the gas-phase ion-pair formation e⁻ + B(NMe2) → B⁻ + NMe2⁺ (rearranged) + e⁻ was studied in ωB97M-V//ωB97X-D3(BJ) (remark: not checked against measurements), where its thermochemical reaction threshold ΔE(0 K) equals 10.69 eV.
the gas-phase dissociative electron attachment e⁻ + MgCp(OSiMe3) → Mg(OSiMe3)⁻ + Cp was studied in PBE0-D3(BJ)//ωB97X-D3(BJ) (remark: not checked against measurements), where its thermochemical reaction threshold ΔE(0 K) equals 2.07 eV.
Within CCSD(T)//ωB97X-D3(BJ), the gas-phase ion-pair formation e⁻ + YEt2(NH2) → YEt(NH2)⁺ (rearranged) + C2H5⁻ + e⁻ (remark: not checked against measurements) is found to have a thermochemical reaction threshold ΔE(0 K) of 8.29 eV.
the gas-phase dissociative electron attachment e⁻ + TePhCl → TePh⁻ + Cl was studied in ωB97M-V//ωB97X-D3(BJ) (remark: not checked against measurements), where its thermochemical reaction threshold ΔE(0 K) equals 0.53 eV.
Within PBE0-D3(BJ)//ωB97X-D3(BJ), the gas-phase dissociative ionization e⁻ + MoO(NMe2)2 → MoO(NMe2) + NMe2⁺ (rearranged) + 2 e⁻ (remark: not checked against measurements) is found to have a thermochemical reaction threshold ΔE(0 K) of 8.94 eV.
Within r2SCAN-D4//ωB97X-D3(BJ), the gas-phase dissociative electron attachment e⁻ + CoCp(CO)(NMe3) → Co(CO)(NMe3) + Cp⁻ (remark: not checked against measurements; a ground state's spin is unsure) is found to have a thermochemical reaction threshold ΔE(0 K) of 1.09 eV.
Within B2GP-PLYP-D3(BJ)//ωB97X-D3(BJ), the gas-phase dissociative ionization e⁻ + AsH(OiPr)2 → AsH(OiPr)⁺ + OiPr + 2 e⁻ (remark: not checked against measurements) is found to have a thermochemical reaction threshold ΔE(0 K) of 10.82 eV.
Within CCSD(T)//ωB97X-D3(BJ), the gas-phase dissociative ionization e⁻ + ZnHPh → ZnH + Ph⁺ + 2 e⁻ (remark: not checked against measurements) is found to have a thermochemical reaction threshold ΔE(0 K) of 12.00 eV.
the gas-phase ion-pair formation e⁻ + Cr(C2Me2)(CO)4 → Cr(CO)4⁻ + MeC≡CMe⁺ + e⁻ (C2Me2: 2-butyne) was studied in ωB97M-V//ωB97X-D3(BJ) (remark: not checked against measurements), where its thermochemical reaction threshold ΔE(0 K) equals 9.64 eV.
Sn(GeH₃)Cl₂⁺ formation from gas-phase Sn(GeH₃)Cl₃ (e⁻ + Sn(GeH₃)Cl₃ → Sn(GeH₃)Cl₂⁺ + Cl + 2e⁻) was studied in CCSD(T)//ωB97X-D3(BJ) (remark: not checked against measurements), where its thermochemical reaction threshold ΔE(0 K) equals 11.24 eV.
the gas-phase dissociative electron attachment e⁻ + Sn(allyl)Me3 → Sn(allyl)Me2 + CH3⁻ was studied in CCSD(T)//ωB97X-D3(BJ) (remark: not checked against measurements), where its thermochemical reaction threshold ΔE(0 K) equals 2.91 eV.
Within B2GP-PLYP-D3(BJ)//ωB97X-D3(BJ), the gas-phase dissociative ionization e⁻ + Si(OMe)3(dmp) → Si(OMe)2(dmp) + OCH3⁺ (rearranged) + 2 e⁻ (dmp: 3-dimethylaminopropyl) (remark: not checked against measurements) is found to have a thermochemical reaction threshold ΔE(0 K) of 12.27 eV.